Formula  Space group  System  Theory  Calculated bandgap [eV]  expt.
B2 NiAl  Pm-3m  +1.5% shear strain between [110] and [001]  DFT-HSE06  0.0  unstrained NiAl (CsCl structure, Pm-3m): band gap = 0 eV (metallic, no gap)
V4SeS7  R3m  -  PBEsol+DMFT  0.0  -
chalcopyrite AgGaS2  I-42d  -3% biaxial strain in the (001) plane  GLLB-SC  2.3  unstrained AgGaS2 (I-42d): band gap = 2.73 eV (direct)
strontium hexafluorogermanate (SrGeF6)  R-3m  -  RS-DDH  11.3  -
K2SrIn  P4/mmm  -  mBEEF  0.0  -
Cd2Fe3Si  R-3m  -  HSE12s  0.0  -
WPt3  Pm-3m  -  DFT-HSE06  0.0  -
WAl  P4/nmm  -  GW (G₀W₀@PBE)  0.0  -
Si4GeSn3  Pmm2  +1.6% biaxial strain in the (010) plane, other dimensions held  DFT-PBEsol  0.0  -
SnGeO4  Pmmm  uniaxial strain ε = +1.5% along [100]  DFT-HSE06  2.7  -
SnZrSi2O7  C2  constrained to the SnZrGe2O7 lattice  DFT-HSE06  4.2  -
VO  P4/nmm  +2.25% shear strain between [100] and [001]  r²SCAN-L  0.0  -